Simulation summary

When rhombohedral Bi2CuK5 (R-3m, #166) is calculated with r²SCAN, the calculated min. direct gap is 0.853 eV.
We ran HSE06 on orthorhombic LuGeNO2 (Imma, #74) and found that its calculated min. direct gap is 2.900 eV and its hole conductivity effective mass (directional harmonic mean) is 0.702 m_0.